compound & space group & method & result \\
\hline
orthorhombic ZrTiSi & Ima2, no. 46 & PET-MAD-S 1.6 (machine-learned potential) & lowest optical phonon frequency at Γ (imaginary shown as negative) 152.5 1/cm \\
rhombohedral ordered Sc₀.₅In₀.₅N & R3̄m, no. 166 & DFT-PBEsol & effective mass of electrons 0.69 m₀ \\
orthorhombic ordered TiRh₂Si₀.₅Ge₀.₅ & Cmmm, no. 65 & DFT-r2SCAN & formation energy -0.9 eV per atom \\
CsK2Cu3As2 & R-3m & r2SCAN+rVV10 & effective mass of electrons 0.32 m₀ \\